Calculated properties

Within HSE06, C32H24N2O2 (space group C2) is found to have a calculated min. direct gap of 2.96 eV and a calculated SOC-corrected band gap of 2.96 eV.